DFT results

- cubic yttrium oxide, Hf-H pair (Hf_Y–H_i), charge -1, spin 1/2, on the Y site with 6 O at a mean 2.28 Å, about C1 symmetry, nucleus: O with 4 Y at 2.22 to 2.29 Å, 4.46 Å from the atom with the most spin: HSE06 hybrid DFT principal ¹⁷O hyperfine value (smallest in size) -10.8 MHz, principal ¹⁷O hyperfine value (middle in size) -11.1 MHz, principal ¹⁷O hyperfine value (largest in size) -21.3 MHz, core-polarization part of the isotropic ¹⁷O hyperfine coupling 2.16 MHz
- rutile GeO2 (P42/mnm), Co on Ge's site, charge 0, spin 1/2, about D2h symmetry, nucleus: O with 3 Ge at 1.87 to 1.91 Å, 3.35 Å from the atom with the most spin, mean of 4 alike: HSE06 hybrid DFT principal ¹⁷O hyperfine value (smallest in size) 0.09 MHz, principal ¹⁷O hyperfine value (middle in size) 0.21 MHz, principal ¹⁷O hyperfine value (largest in size) -1.10 MHz, core-polarization part of the isotropic ¹⁷O hyperfine coupling 0.07 MHz